formula	space group	functional	shear modulus G [GPa]	Young's modulus (Y) [GPa]	experiment
BeAu2O3(OH)F	P21/m	r2SCAN+rVV10	26	72	-
scandium tin bromide (Sc2Sn3Br12)	R3c	r2SCAN+rVV10	9	24	-
lithium tin telluride (Li3Sn7Te10)	P4/mmm	r²SCAN	17	45	-
Ta4WNi15 intermetallic	I4/m	r²SCAN	108	284	-
vanadium molybdenum oxide (V2Mo4O17)	P-1	r²SCAN	46	119	-
LiF	Pnma	r²SCAN	18	47	LiF (Fm-3m): shear modulus 45 GPa, Young's modulus 91 GPa
lead iron oxide (Pb8Fe2O11)	P4/nnc	r²SCAN	15	39	-
ordered PtIn0.5Ga0.5	P21/m	r²SCAN	41	112	-
ordered MgTe0.25Se0.75	R-3m	r2SCAN+rVV10	44	106	-
LaSc3TaCN4	C2/m	r²SCAN	74	192	-
ordered Ge0.4375Si0.5625	P1	r²SCAN	64	153	-
ScTaBC	Cmcm	r²SCAN	144	352	-
V5Mn4Fe2	R-3m	r²SCAN	99	231	-
Ba2AlTaO6 (barium aluminum tantalate)	Fm-3m	r²SCAN	105	264	-
LiAgGa2O4	P63/mmc	r²SCAN	56	149	-
gadolinium indium gallium selenide (GdIn6GaSe20)	P1	r2SCAN+rVV10	8	22	-
lithium cobalt phosphide (LiCoP)	P4/nmm	r²SCAN	48	119	-
ZrAl2Si	I4/mmm	r²SCAN	78	192	-
SrCaCu4	Imm2	PBEsol	28	72	-
lead mercury chromium oxide (Pb2HgCrO6)	P-1	r2SCAN+rVV10	13	34	-
RbTi3N4	R-3m	PBEsol	115	285	-
Ta17Zn5	P2/m	PBEsol	55	149	-
Sr4Ta2S9	P2/c	r²SCAN	21	55	-
Y11PaTa3MoO28	P2	r²SCAN	86	218	-